| Formula | Symmetry | Case | Method | Result |
|---|---|---|---|---|
| rhombohedral RbMnCl$_{4}$ | R-3 | transition: Curie | r2SCAN+U+rVV10 fit to orders, Monte Carlo | Curie temperature by the fit to orders 314 K |
| Al2SiO2N2 | P21/m | - | r²SCAN | energy above competing phases 64 meV/atom |